{"compound": "NaBaTa2O6", "space_group": "P4/mmm, no. 123", "method": "DFT-LDA", "atomic volume [A^3/atom]": 12.7}
{"compound": "MgRuIrGe", "space_group": "F-43m, no. 216", "method": "HSE06 hybrid DFT", "DOS within ~0.2 eV of EF [states/eV per atom]": 0.208, "Fermi-surface average of vF [10⁵ m/s]": 11.18, "G_VRH [GPa]": 112.3, "aggregate Young's modulus Y (VRH) [GPa]": 287.1, "stiffness matrix element C11 [GPa]": 385.0, "stiffness matrix element C12 [GPa]": 131.5}
{"compound": "Ga2IBr", "space_group": "C2/m, no. 12", "method": "DFT-LDA", "lowest q = 0 optical phonon frequency ν_opt (minus sign if imaginary) [1/cm]": -36.68}
{"compound": "BaLa2ZrO6", "space_group": "R3, no. 146", "method": "SevenNet-l3i5 (machine-learned potential)", "formation energy from the elements [eV per atom]": -3.25}